DFT-r2SCAN predicts that Se on Si's site in diamond cubic Si (space group Fd-3m) (neutral) (remark: rough, as its electronic state depends on the k-points) has a Se off-site displacement Δr of 0.01 Å.